Relaxed structures from a DFT study of interstitial O near the interface of monoclinic HfO2(001) on amorphous SiO2

They can include metastable forms and reference structures, such as a clean host or a free molecule. Learned potentials proposed many of the starting structures, and made any amorphous part.

A periodic cell (Hf50O179Si39, charge -2), relaxed in HSE06:
268
Lattice="11.4649 0 0 0.1224 11.5557 0 0 0 26.6217" pbc="T T T"
O 3.426 11.253 0.015
O 2.887 8.576 0.125
O 7.951 8.783 0.091
O 10.836 1.632 0.191
O 0.547 4.109 0.222
O 1.177 6.718 0.203
O 6.348 4.129 0.251
O 0.61 9.31 0.538
O 9.679 5.355 0.566
O 7.483 0.307 0.7
Hf 5.707 11.427 0.729
O 5.39 6.977 0.968
Hf 10.022 9.019 0.978
Hf 3.455 6.74 1.109
Hf 7.892 4.511 1.289
Hf 9.239 0.83 1.41
Hf 4.952 3.243 1.377
Hf 1.146 2.277 1.457
Hf 2.458 10.115 1.559
Hf 0.167 5.606 1.672
Hf 6.833 7.989 1.698
O 1.241 0.265 1.827
O 8.443 2.711 1.815
O 3.733 4.784 1.834
O 5.913 9.748 1.888
O 10.662 7.385 2.032
O 5.554 1.566 2.409
O 10.174 10.704 2.393
O 2.998 2.434 2.518
O 7.777 6.204 2.481
O 3.355 8.414 2.596
O 0.912 3.914 2.712
O 1.848 6.308 2.74
O 8.644 8.706 2.716
O 3.961 11.045 2.702
O 10.92 1.763 2.802
O 6.39 4.058 2.795
O 8.24 0.61 3.316
O 10.285 5.136 3.25
O 1.31 9.727 3.314
O 6.029 7.689 3.584
Hf 7.162 2.299 3.724
Hf 2.807 4.386 3.722
Hf 9.496 6.997 3.723
Hf 4.869 9.411 3.739
Hf 0.36 11.54 3.672
Hf 3.902 1.181 4.04
Hf 1.817 7.897 4.128
Hf 8.679 10.332 4.099
Hf 10.889 3.359 4.194
Hf 6.31 5.739 4.176
O 4.301 5.711 4.359
O 6.679 10.116 4.446
O 1.924 0.813 4.456
O 8.882 3.066 4.524
O 4.205 3.182 4.531
O 11.248 7.554 4.567
O 5.912 1.276 5.038
O 8.226 5.972 5.139
O 10.56 10.538 5.064
O 1.352 3.559 5.187
O 3.654 8.289 5.168
O 4.362 10.725 5.313
O 11.13 1.458 5.376
O 6.649 3.812 5.36
O 2.048 6.056 5.418
O 8.963 8.406 5.377
O 8.293 11.298 5.95
O 10.52 4.408 5.979
O 1.378 8.902 5.953
O 5.965 6.562 6.093
O 3.58 1.608 6.236
Hf 8.482 4.087 6.337
Hf 3.918 6.418 6.328
Hf 10.868 8.625 6.333
Hf 6.259 11.036 6.268
Hf 1.571 1.713 6.354
Hf 5.18 2.804 6.545
Hf 9.897 0.428 6.718
Hf 3.097 9.682 6.726
Hf 0.796 5.069 6.79
Hf 7.698 7.385 6.784
O 1.95 11.337 7.014
O 8.969 2.257 7.133
O 4.257 4.555 7.064
O 6.689 9.15 7.084
O 11.299 6.857 7.247
O 6.203 1.106 7.638
O 10.847 10.277 7.673
O 1.645 3.361 7.769
O 8.575 5.695 7.777
O 3.995 7.984 7.764
O 4.763 10.564 7.909
O 0.087 1.304 7.99
O 7.024 3.686 7.962
O 9.341 8.211 8.046
O 2.425 5.953 8.054
O 8.813 0.114 8.54
O 2.023 9.314 8.543
O 4.354 2.543 8.565
O 11.145 4.721 8.641
O 6.666 7.077 8.689
Hf 7.862 1.911 8.849
Hf 5.65 8.841 8.904
Hf 1.063 11.097 8.881
Hf 3.309 4.234 8.959
Hf 10.22 6.524 9.055
Hf 4.689 0.669 9.212
Hf 9.359 9.86 9.345
Hf 0.137 2.91 9.383
Hf 7.09 5.228 9.388
Hf 2.475 7.562 9.444
O 2.681 0.344 9.599
O 7.375 9.56 9.723
O 5.08 4.975 9.827
O 9.607 2.469 9.868
O 0.508 7.126 9.932
O 6.565 0.859 10.234
O 11.23 10.127 10.224
O 2.005 3.205 10.33
O 8.934 5.394 10.398
O 4.405 7.765 10.392
O 7.295 3.319 10.505
O 5.113 10.253 10.488
O 0.445 0.999 10.572
O 2.813 5.616 10.643
O 9.67 7.913 10.759
O 4.301 1.63 11.052
O 2.083 8.842 11.125
O 8.95 10.955 11.153
O 11.229 3.887 11.269
Hf 2.314 1.238 11.493
O 6.7 6.146 11.541
Hf 9.185 3.652 11.554
Hf 4.703 5.958 11.6
Hf 7.035 10.472 11.576
Hf 0.093 8.261 11.711
Hf 6.108 2.212 11.755
Hf 10.737 11.537 11.839
Hf 3.833 9.479 11.867
Hf 1.538 4.604 12.022
O 2.979 11.152 12.304
Hf 8.39 7.051 12.376
O 7.496 8.778 12.384
O 4.989 3.874 12.452
O 1.439 6.879 12.579
O 11.004 9.845 12.733
O 9.611 1.647 12.797
O 7.166 0.684 12.866
O 2.524 2.903 12.856
O 7.59 3.082 13.015
O 3.985 7.731 12.996
O 9.33 4.949 13.083
O 5.415 10.524 13.073
O 0.65 0.66 13.187
O 10.464 7.078 13.206
O 3.279 5.402 13.264
Si 3.987 3.14 13.518
O 4.76 1.627 13.592
Si 8.217 1.715 13.616
Si 2.704 6.891 13.575
O 0.463 4.786 13.662
Si 10.568 5.576 13.93
Si 4.999 0.077 14.209
O 1.582 9.821 14.281
O 8.036 6.921 14.376
Si 0.78 11.268 14.476
O 3.934 3.571 15.033
O 2.299 7.399 15.064
O 10.747 10.987 15.087
O 3.878 11.109 15.059
O 8.163 1.691 15.244
O 6.101 0.247 15.371
O 10.378 5.341 15.534
Si 1.609 8.787 15.535
O 8.947 9.064 15.607
O 1.453 0.38 15.75
Si 8.201 7.619 15.792
O 11.535 8.621 15.978
Si 10.341 9.732 16.03
Si 6.87 1.375 16.211
Si 2.867 11.122 16.297
O 5.978 2.72 16.463
Si 4.594 3.577 16.486
O 6.753 7.811 16.469
O 2.466 9.582 16.671
O 4.775 5.136 16.845
O 8.999 6.829 16.997
Si 10.227 5.79 17.07
O 3.479 2.945 17.458
O 10.233 10.274 17.53
O 3.376 0.304 17.577
O 0.121 6.511 17.574
O 7.222 0.745 17.657
O 4.549 7.689 17.69
Si 6.062 8.288 17.827
O 6.31 9.873 17.893
Si 4.171 6.133 17.972
O 2.589 5.971 18.134
O 9.996 4.62 18.214
Si 3.051 1.688 18.357
O 1.481 1.715 18.701
Si 7.034 11.075 18.695
Si 1.163 6.328 18.782
Si 10.053 10.558 19.089
O 6.602 7.681 19.244
O 4.909 5.668 19.328
O 10.734 0.35 19.443
O 8.457 10.682 19.375
O 1.276 7.674 19.642
O 3.976 1.762 19.661
Si 10.677 4.337 19.692
O 0.622 5.135 19.725
O 5.958 11.431 19.834
Si 0.375 1.442 19.856
O 10.993 2.796 20.015
O 10.715 9.361 19.955
Si 6.091 6.42 20.121
O 7.331 5.431 20.347
O 1.795 10.086 20.403
Si 0.7 8.885 20.516
Si 4.817 0.81 20.654
O 9.746 4.831 20.916
O 1.188 0.955 21.185
O 5.809 1.731 21.509
Si 2.212 11.186 21.537
O 3.806 11.513 21.462
Si 8.291 4.997 21.575
O 5.441 6.803 21.56
O 5.19 4.183 22.051
O 0.539 8.458 22.067
O 7.716 3.585 22.177
Si 6.218 2.983 22.428
Si 5.027 5.679 22.66
O 8.287 6.194 22.685
O 1.801 10.52 22.955
O 3.56 5.851 23.24
Si 0.757 9.338 23.42
O 6.047 2.407 23.931
O 6.048 5.775 23.904
O 10.794 9.897 23.891
Si 7.414 6.599 24.016
O 7.062 8.149 24.264
O 10.006 0.762 24.42
O 3.631 1.196 24.44
O 1.696 4.736 24.47
O 8.279 10.35 24.455
O 11.466 2.843 24.569
O 1.327 8.429 24.619
Si 3.225 5.123 24.669
O 10.705 5.339 24.82
Si 9.782 10.781 24.786
Si 4.745 2.308 24.887
O 4.093 3.768 24.865
O 1.097 0.444 25.152
Si 11.237 1.411 25.246
Si 0.385 4.264 25.221
O 8.212 6.056 25.304
Si 7.278 9.395 25.308
Si 2.611 0.812 25.672
Si 9.754 6.203 25.786
O 5.985 10.227 25.751
O 3.537 6.054 25.889
O 10.216 7.714 25.982
Si 1.38 8.207 26.222
O 5.125 1.831 26.407
O 9.941 10.711 26.398
O 2.357 2.169 26.506

A periodic cell (Hf50O179Si39, charge -1, net moment 1 μB), relaxed in HSE06:
268
Lattice="11.4649 0 0 0.1224 11.5557 0 0 0 26.6217" pbc="T T T"
O 3.461 11.259 0.033
O 2.891 8.586 0.118
O 7.948 8.785 0.083
O 10.843 1.653 0.198
O 0.556 4.112 0.211
O 1.189 6.728 0.221
O 6.334 4.144 0.251
O 0.608 9.314 0.522
O 9.669 5.349 0.559
O 7.484 0.309 0.686
Hf 5.718 11.408 0.666
O 5.388 6.97 0.958
Hf 10.017 9.02 0.967
Hf 3.454 6.738 1.091
Hf 4.924 3.249 1.329
Hf 7.88 4.514 1.292
Hf 9.236 0.828 1.401
Hf 1.124 2.286 1.458
Hf 2.445 10.105 1.551
Hf 0.142 5.614 1.653
Hf 6.819 7.999 1.685
O 1.25 0.277 1.827
O 8.424 2.712 1.817
O 3.695 4.777 1.818
O 5.876 9.751 1.872
O 10.661 7.394 2.038
O 5.488 1.585 2.417
O 10.161 10.704 2.389
O 7.761 6.203 2.482
O 2.97 2.491 2.649
O 3.331 8.401 2.594
O 0.866 3.923 2.692
O 8.628 8.704 2.709
O 3.916 11.023 2.742
O 10.907 1.758 2.805
O 6.344 4.045 2.8
O 1.832 6.279 2.771
O 10.257 5.141 3.241
O 8.216 0.604 3.299
O 1.277 9.713 3.287
O 6.001 7.681 3.567
Hf 7.15 2.289 3.713
Hf 2.714 4.438 3.711
Hf 9.487 7.005 3.724
Hf 4.855 9.398 3.745
Hf 0.349 11.53 3.664
Hf 3.894 1.135 4.009
Hf 1.8 7.909 4.13
Hf 8.667 10.329 4.091
Hf 10.849 3.369 4.18
Hf 6.315 5.743 4.168
O 4.306 5.623 4.36
O 6.663 10.11 4.441
O 1.906 0.768 4.476
O 8.858 3.062 4.525
O 11.242 7.544 4.578
O 4.119 3.179 4.77
O 5.893 1.29 5.037
O 8.222 5.973 5.14
O 10.544 10.543 5.059
O 1.312 3.567 5.159
O 3.645 8.277 5.165
O 4.356 10.734 5.326
O 11.105 1.464 5.378
O 6.643 3.823 5.366
O 2.054 6.042 5.415
O 8.956 8.41 5.373
O 1.367 8.946 5.934
O 8.276 11.302 5.937
O 10.504 4.408 5.976
O 3.564 1.733 6.112
O 5.956 6.581 6.07
Hf 1.489 1.726 6.339
Hf 8.48 4.087 6.347
Hf 3.92 6.401 6.34
Hf 10.858 8.629 6.337
Hf 6.256 11.024 6.273
Hf 5.266 2.829 6.622
Hf 9.872 0.419 6.724
Hf 3.095 9.677 6.735
Hf 0.78 5.076 6.797
Hf 7.691 7.381 6.788
O 8.956 2.255 7.138
O 4.322 4.577 7.126
O 6.687 9.147 7.084
O 2.05 11.41 7.051
O 11.303 6.864 7.249
O 6.194 1.095 7.644
O 1.632 3.357 7.747
O 10.855 10.283 7.664
O 8.563 5.683 7.782
O 3.987 7.978 7.76
O 4.763 10.557 7.917
O 0.076 1.298 7.979
O 6.998 3.666 7.966
O 2.424 5.939 8.05
O 9.34 8.208 8.039
O 8.802 0.101 8.535
O 4.3 2.494 8.539
O 2.004 9.31 8.524
O 11.141 4.721 8.637
O 6.654 7.066 8.682
Hf 7.871 1.899 8.873
Hf 5.649 8.835 8.916
Hf 1.071 11.106 8.89
Hf 3.309 4.229 8.97
Hf 10.217 6.525 9.065
Hf 4.687 0.646 9.248
Hf 0.137 2.911 9.39
Hf 7.083 5.229 9.413
Hf 2.473 7.562 9.449
Hf 9.36 9.848 9.356
O 2.687 0.303 9.644
O 7.374 9.552 9.725
O 5.079 4.936 9.85
O 9.61 2.459 9.869
O 0.51 7.118 9.933
O 6.565 0.858 10.242
O 11.234 10.133 10.218
O 2.003 3.2 10.324
O 8.938 5.392 10.399
O 4.406 7.759 10.386
O 7.304 3.312 10.511
O 5.117 10.248 10.497
O 0.447 0.999 10.565
O 2.816 5.616 10.642
O 9.673 7.92 10.743
O 4.299 1.64 11.057
O 2.088 8.845 11.115
O 8.951 10.955 11.147
O 11.231 3.883 11.265
Hf 2.309 1.23 11.516
O 6.699 6.139 11.524
Hf 9.19 3.644 11.568
Hf 4.698 5.948 11.615
Hf 7.039 10.468 11.589
Hf 0.097 8.26 11.713
Hf 6.109 2.213 11.773
Hf 10.737 11.537 11.84
Hf 3.835 9.479 11.88
Hf 1.54 4.603 12.028
O 2.996 11.152 12.329
Hf 8.392 7.045 12.382
O 7.501 8.772 12.379
O 4.994 3.873 12.473
O 1.444 6.883 12.579
O 10.999 9.843 12.725
O 9.615 1.652 12.795
O 7.176 0.683 12.868
O 2.526 2.903 12.856
O 7.594 3.081 13.023
O 3.989 7.724 12.992
O 9.331 4.948 13.083
O 5.429 10.52 13.077
O 0.662 0.656 13.173
O 10.465 7.075 13.189
O 3.276 5.401 13.267
Si 3.987 3.131 13.532
O 4.763 1.619 13.594
Si 8.224 1.714 13.626
Si 2.705 6.891 13.582
O 0.46 4.786 13.655
Si 10.568 5.58 13.931
Si 5.008 0.069 14.219
O 1.586 9.821 14.275
O 8.044 6.921 14.369
Si 0.794 11.273 14.473
O 3.914 3.552 15.046
O 2.303 7.405 15.066
O 10.759 10.996 15.076
O 3.893 11.086 15.064
O 8.173 1.69 15.25
O 6.112 0.252 15.373
O 10.384 5.354 15.53
Si 1.609 8.793 15.536
O 8.952 9.071 15.586
O 1.474 0.392 15.735
Si 8.207 7.627 15.786
O 11.532 8.626 15.966
Si 10.342 9.741 16.02
Si 6.877 1.381 16.218
Si 2.877 11.125 16.299
O 5.984 2.728 16.453
Si 4.598 3.582 16.491
O 6.756 7.819 16.451
O 2.456 9.591 16.675
O 4.779 5.147 16.823
O 9.005 6.841 16.989
Si 10.234 5.802 17.069
O 3.498 2.958 17.483
O 10.231 10.284 17.519
O 3.391 0.315 17.569
O 0.126 6.524 17.572
O 7.221 0.755 17.666
O 4.555 7.699 17.676
Si 6.068 8.296 17.812
O 6.32 9.881 17.877
Si 4.178 6.142 17.955
O 2.597 5.981 18.118
O 10.005 4.625 18.204
Si 3.061 1.691 18.363
O 1.49 1.709 18.698
Si 7.038 11.075 18.695
Si 1.174 6.331 18.774
Si 10.058 10.559 19.081
O 6.613 7.686 19.226
O 4.92 5.672 19.307
O 10.742 0.346 19.442
O 8.463 10.682 19.371
O 1.288 7.67 19.646
O 3.979 1.75 19.673
Si 10.692 4.336 19.678
O 0.639 5.129 19.71
O 5.958 11.413 19.836
Si 0.382 1.439 19.852
O 10.724 9.357 19.939
O 11.001 2.795 20.005
Si 6.103 6.423 20.098
O 7.343 5.434 20.328
O 1.802 10.084 20.411
Si 0.705 8.884 20.509
Si 4.822 0.795 20.657
O 9.763 4.834 20.903
O 1.193 0.954 21.186
O 5.821 1.716 21.508
Si 8.306 4.995 21.549
O 5.453 6.801 21.54
Si 2.216 11.187 21.54
O 3.812 11.508 21.478
O 5.2 4.177 22.03
O 0.534 8.461 22.063
O 7.73 3.583 22.152
Si 6.234 2.982 22.4
Si 5.038 5.675 22.633
O 8.302 6.184 22.67
O 1.798 10.526 22.964
O 3.572 5.838 23.223
Si 0.765 9.333 23.414
O 6.066 2.424 23.914
O 6.053 5.774 23.884
O 10.811 9.891 23.918
Si 7.423 6.588 23.99
O 7.087 8.142 24.241
O 10.031 0.764 24.424
O 3.639 1.221 24.456
O 1.715 4.734 24.468
O 8.294 10.356 24.452
O 11.479 2.851 24.565
O 1.334 8.411 24.61
Si 3.244 5.13 24.657
O 10.717 5.349 24.817
Si 9.796 10.785 24.789
Si 4.775 2.322 24.873
O 4.116 3.781 24.904
O 1.132 0.49 25.204
Si 11.25 1.425 25.249
Si 0.397 4.275 25.208
O 8.21 6.048 25.29
Si 7.295 9.382 25.281
Si 2.651 0.84 25.708
O 5.992 10.209 25.715
Si 9.746 6.198 25.774
O 3.538 6.079 25.87
O 10.213 7.705 25.99
Si 1.385 8.21 26.21
O 5.174 1.823 26.385
O 9.94 10.726 26.406
O 2.453 2.18 26.6
